reduced-density amorphous InGaZnO<sub>4</sub> (ρ = 5.24 g cm⁻³), O atom (neighbours Zn at 1.89 Å (which has 4 O), Zn at 2.02 Å (4 O), In at 2.15 Å (5 O), In at 2.17 Å (6 O); 2.45 Å from the defect) at interstitial H (charge 0; as H on metal; nearest metals Zn at 1.7 Å, Zn at 2.3 Å, Zn at 2.9 Å, Ga at 3.1 Å and In at 3.4 Å) by r²SCAN (remark: a learned potential made the glass; this form is never the stable one in HSE06) → ¹⁷O isotropic hfcc -51.7 MHz, principal value of A(¹⁷O) with the smallest magnitude -38.2 MHz, intermediate-magnitude principal value of the ¹⁷O hyperfine tensor -38.4 MHz, largest-magnitude ¹⁷O A-tensor principal component -78.6 MHz